Within binary-encounter-Bethe (BEB) theory on G0W0 levels//ωB97X-D3(BJ), gaseous Ir(hfac)(CO) (name: carbonyl(hexafluoroacetylacetonato)iridium) (remark: not checked against measurements) is found to have a peak total electron-impact ionization cross section of 27.7 Å² and an electron energy at the peak of the ionization cross section of 96 eV.

Within binary-encounter-Bethe (BEB) theory on G0W0 levels//ωB97X-D3(BJ), gaseous MoF5(NHtBu) (name: (tert-butylamido)pentafluoromolybdenum) (remark: not checked against measurements) is found to have a peak total electron-impact ionization cross section of 22.9 Å² and an electron energy at the peak of the ionization cross section of 94 eV.

gaseous AlMe2(NEt2) (name: (diethylamido)dimethylaluminium) was studied in binary-encounter-Bethe (BEB) theory on Hartree-Fock orbitals with an ωB97M-V threshold (remark: this method missed its lab check), where its peak total electron-impact ionization cross section equals 22.0 Å².

gaseous SiMe(CF3) (name: methyl(trifluoromethyl)silicon) was studied in binary-encounter-Bethe (BEB) theory on G0W0 levels//ωB97X-D3(BJ) (remark: this method missed its lab check), where its peak total electron-impact ionization cross section equals 11.2 Å².

gaseous GeBr2I2 (name: dibromodiiodogermane) was studied in binary-encounter-Bethe (BEB) theory on Hartree-Fock orbitals with an ωB97M-V threshold (remark: this method missed its lab check), where its peak total electron-impact ionization cross section equals 20.4 Å².

gaseous GaCl2(OH2) (name: aquadichlorogallium) was studied in binary-encounter-Bethe (BEB) theory on G0W0 levels//ωB97X-D3(BJ) (remark: this method missed its lab check), where its peak total electron-impact ionization cross section equals 12.4 Å².

Within binary-encounter-Bethe (BEB) theory on Hartree-Fock orbitals with an ωB97M-V threshold, gaseous TeH(NHtBu) (name: (tert-butylamido)hydridotellurium) (remark: this method missed its lab check) is found to have a peak total electron-impact ionization cross section of 18.0 Å².

gaseous InCl2(NiPr2) (name: dichloro(diisopropylamido)indium) was studied in binary-encounter-Bethe (BEB) theory on G0W0 levels//ωB97X-D3(BJ) (remark: this method missed its lab check), where its peak total electron-impact ionization cross section equals 30.5 Å².

gaseous ZnCl (name: zinc monochloride) was studied in binary-encounter-Bethe (BEB) theory on Hartree-Fock orbitals with an ωB97M-V threshold (remark: this method missed its lab check), where its peak total electron-impact ionization cross section equals 6.39 Å².

Within binary-encounter-Bethe (BEB) theory on Hartree-Fock orbitals with an ωB97M-V threshold, gaseous NbF5(thf) (name: pentafluoro(tetrahydrofuran)niobium) (remark: not checked against measurements) is found to have a peak total electron-impact ionization cross section of 17.7 Å² and an electron energy at the peak of the ionization cross section of 104 eV.

gaseous Si(OMe)(OEt) (name: ethoxo(methoxo)silicon) was studied in binary-encounter-Bethe (BEB) theory on Hartree-Fock orbitals with an ωB97M-V threshold (remark: this method missed its lab check), where its peak total electron-impact ionization cross section equals 13.8 Å².

gaseous POCl (name: chlorooxophosphorus) was studied in binary-encounter-Bethe (BEB) theory on G0W0 levels//ωB97X-D3(BJ) (remark: this method missed its lab check), where its peak total electron-impact ionization cross section equals 7.76 Å².